Calculated properties

HSE06 gives MnIrPtAu [Pmmm, orthorhombic] (remark: not the ground state) a calculated band-gap energy of 0.0 eV.